compound & symmetry & case & theory & remark & result & experiment \\
\hline
SnRbBr3 & Pm-3m & - & DFT (PBE) & - & harmonic average of the effective mass of holes over crystal directions 0.063 m₀ & - \\
Al4P3As & P-4m2 & +2.25% biaxial strain in the (001) plane & mBJ & - & harmonic average of the effective mass of holes over crystal directions 0.393 m₀ & - \\
BiSbSe3 & - & sheet, -1.2% biaxial strain in its plane & DFT (PBE) & doubtful & harmonic average of the effective mass of holes over crystal directions 1.179 m₀ & - \\
ordered Ga0.5Al0.5N & P3m1 & -2% uniaxial strain along [1-100] & DFT (PBE) & - & harmonic average of the effective mass of holes over crystal directions 0.596 m₀; elastic strain energy 4.246 meV per atom; σ_uniaxial (tensile > 0) -5.946 GPa & - \\
Au6CsRbS4 & Cm & - & DFT (PBE) & doubtful & harmonic average of the effective mass of holes over crystal directions 1.562 m₀ & - \\
Cd2GeSiN4 & Pc & on the lattice of Cd2SnSiN4 & DFT (PBE) & - & harmonic average of the effective mass of holes over crystal directions 1.168 m₀ & - \\
Cd5MgS6 & P31m & +2% uniaxial strain along [0001] & r2SCAN meta-GGA & - & harmonic average of the effective mass of holes over crystal directions 0.485 m₀; elastic strain energy 1.915 meV per atom; σ_uniaxial (tensile > 0) 1.356 GPa & - \\
TiGeSi4N8 & F-43m & - & revPBE & doubtful & harmonic average of the effective mass of holes over crystal directions 1.229 m₀ & - \\
NaLiNb2O6 & R3 & at 3 GPa & DFT (PBE) & - & harmonic average of the effective mass of holes over crystal directions 2.563 m₀ & - \\
4H-Si & P63/mmc & +3% biaxial strain in the (11-20) plane & rSCAN & - & harmonic average of the effective mass of holes over crystal directions 0.247 m₀ & unstrained Si (phase not stated): hole mass 0.16 m_e (lowest hole mass) \\
WSO6 & P4mm & - & DFT (PBE) & doubtful & harmonic average of the effective mass of holes over crystal directions 1.492 m₀ & - \\
monoclinic WO3 & P2_1/c & +3.6% shear strain between [100] and [010] & DFT (PBE) & doubtful & harmonic average of the effective mass of holes over crystal directions 1.771 m₀ & - \\
ordered ZnS0.5Se0.5 & P3m1 & +0.8% biaxial strain in the (0001) plane & r2SCAN meta-GGA & - & harmonic average of the effective mass of holes over crystal directions 0.400 m₀; elastic strain energy 1.159 meV per atom; average of the two in-plane principal stresses (tension taken as positive) 1.169 GPa & - \\
TaBi2SbO8 & Cm & +1.5% biaxial strain in the (010) plane & DFT (PBEsol) & - & harmonic average of the effective mass of holes over crystal directions 1.436 m₀; elastic strain energy 1.712 meV per atom; average of the two in-plane principal stresses (tension taken as positive) 1.559 GPa & - \\
InScO3 & P3m1 & +2.4% biaxial strain in the (11-20) plane, other dimensions held & DFT (PBEsol) & doubtful & harmonic average of the effective mass of holes over crystal directions 1.271 m₀ & - \\
Mg8S7Se & P3m1 & - & DFT (PBE) & - & harmonic average of the effective mass of holes over crystal directions 0.686 m₀ & - \\
PbSiCl6 & C2 & - & RPBE+D3 & - & harmonic average of the effective mass of holes over crystal directions 2.406 m₀ & - \\
Ta2SrBa3O9 & P-3m1 & +2% biaxial strain in the (11-20) plane & AM05 & doubtful & harmonic average of the effective mass of holes over crystal directions 1.808 m₀ & - \\
PbS2O5 & P21/c & +2% biaxial strain in the (001) plane & DFT (PBEsol) & - & harmonic average of the effective mass of holes over crystal directions 1.667 m₀; elastic strain energy 0.952 meV per atom; average of the two in-plane principal stresses (tension taken as positive) 0.867 GPa & - \\
TlCsCl3 & Fm-3m & -1% uniaxial strain along [110] & DFT-LDA & doubtful & harmonic average of the effective mass of holes over crystal directions 0.579 m₀ & - \\
wurtzite-derived orthorhombic SnZnN2 & Pna2_1 & - & SCAN & - & harmonic average of the effective mass of holes over crystal directions 0.152 m₀ & - \\
LaTeCl & P4/nmm & -3.6% uniaxial strain along [110] & DFT (PBEsol) & doubtful: two programs disagree under PBEsol & harmonic average of the effective mass of holes over crystal directions 0.370 m₀ & - \\
MgPb4S4Se & Cm & - & DFT (PBEsol) & - & harmonic average of the effective mass of holes over crystal directions 0.189 m₀ & - \\
As2SeS2 & - & nanosheet & DFT (PBE) & - & harmonic average of the effective mass of holes over crystal directions 0.867 m₀ & - \\